compound	space group	system	method	surface energy [J m⁻²]
Pt<sub>5</sub>ZnP (111) surface	#123	-	DFT-r2SCAN	1.67
HoAlO<sub>3</sub> perovskite (121) surface	-	-	DFT-r2SCAN	1.72
Ga<sub>4</sub>SnBi<sub>2</sub>Te (211) surface	#121	-	r2SCAN+rVV10	0.61
Cu4ScAl3(SO4)8	C2/m	(11-1) surface	DFT-r2SCAN	0.43
TiCrAs<sub>2</sub> (01-11) surface	#164	-	DFT-r2SCAN	1.24
LaSiO<sub>3</sub>F (11-22) surface	#190	-	DFT-r2SCAN	1.03
Cs<sub>4</sub>Cu<sub>3</sub>F<sub>10</sub> (20-1) surface	#12	-	r2SCAN+U+rVV10	0.28
Bi<sub>3</sub>TeS<sub>6</sub> (30-1) surface	#11	-	DFT (LDA)	0.34
Bi<sub>3</sub>OTe<sub>3</sub> (0001) surface	#176	-	r2SCAN+rVV10	0.32
ordered Mg<sub>0.5</sub>Hg<sub>0.25</sub>Zn<sub>0.25</sub>S (102) surface	#121	-	r2SCAN+rVV10	0.64
AuSbN<sub>2</sub> (111) surface	#122	-	DFT-r2SCAN	0.09
Ca<sub>16</sub>TiGe<sub>15</sub>N<sub>32</sub> (101) surface	#82	-	DFT-r2SCAN	1.65